DFT results

Formula & Space group & System & Functional & Result \\
\hline
tetragonal ordered Zn$_{2}$Si$_{0.5}$Ge$_{0.5}$O$_{4}$ & I-4, No. 82 & - & rigid-ion Morse (force field) & G$_{H}$ 41.30 GPa; Hill-averaged Young's modulus 112.6 GPa; ω$_{max}$(Γ) of the simulation cell 896.9 cm⁻¹; E$_{mix}$ (ref. Zn$_{2}$SiO$_{4}$ and Zn$_{2}$GeO$_{4}$, both I-42d) 4.748 meV per atom; VRH Poisson's ratio 0.363; longitudinal wave velocity of the polycrystalline aggregate 6.217 km/s \\
NdRhSi3 & I4mm & - & PBEsol & density of states N(E) averaged over approximately E$_{F}$ ± 0.4 eV 1.308 states/eV per atom; spin polarization around the Fermi energy 76.29 %; largest local magnetic moment (spin contribution) 3.167 μB \\
tetragonal Ni$_{2}$PtRhGe$_{2}$ & P4mm, No. 99 & point defect Rh$_\text{Ni}$ (q = 0), supercell of 24 atoms & r²SCAN & density of states N(E) averaged over approximately E$_{F}$ ± 0.4 eV 0.511 states/eV per atom \\
monoclinic Hf$_{6}$C$_{5}$O & C2/m, No. 12 & point defect V$_\text{Hf}$ (q = 0) (site 1 of 2), supercell of 36 atoms & r²SCAN+SOC & density of states N(E) averaged over approximately E$_{F}$ ± 0.4 eV 0.150 states/eV per atom \\